pyrargyrite Ag<sub>3</sub>SbS<sub>3</sub> in R3c, #161, +2.4% biaxial strain in the (0001) plane, other dimensions held
functional: HSE06@PBE
calculated band gap: 1.32 eV
expt.: unstrained Ag3SbS3 (R3c): band gap = 1.77 eV (single crystal, thermal gap from intrinsic conductivity, conductivity vs temperature)

trigonal AgSbOTe in P3m1, #156, at 4 GPa
functional: PBE+D3(BJ)
calculated band gap: 0.00 eV

2H-YCuO<sub>2</sub>, at 12 GPa
functional: GGA-PBEsol
calculated band gap: 2.70 eV
expt.: YCuO2 (phase not stated) at ambient pressure: optical gap = 3.5 eV

tetragonal CdSnBr<sub>4</sub> in P4/nmm, #129
functional: HSE06@PBE
calculated band gap: 0.80 eV